DFT results

Compound	Case	Theory	Remark	Defect-induced change in the 1s binding energy of one oxygen atom 3.1 Å from the center of the defect (initial-state model, relative to the perfect crystal) [eV]	Defect-induced change in the 1s binding energy of one oxygen atom 3.3 Å from the center of the defect (initial-state model, relative to the perfect crystal) [eV]	O 1s binding energy shift from the defect-free crystal in the initial-state approximation, for one atom 3.5 Å from the defect centre (lower value of 2 site types at this distance) [eV]	Initial-state ΔEB(O 1s) w.r.t. perfect crystal (one atom at r = 3.5 Å from defect center, higher-valued of 2 site types at this r) [eV]	Defect-induced change in the 1s binding energy of one oxygen atom 3.7 Å from the center of the defect (initial-state model, relative to the perfect crystal) [eV]	Defect-induced change in the 1s binding energy of one oxygen atom 3.9 Å from the center of the defect (initial-state model, relative to the perfect crystal) [eV]
monoclinic HfO₂	N–Zr complex (Nᵢ–Zr_Hf), charge state -1, at the O site coordinated by 3 Hf at 2.04–2.14 Å	DFT (r2SCAN)	such values missed their lab check	-0.27	-0.29	-0.24	-0.16	-0.22	-0.30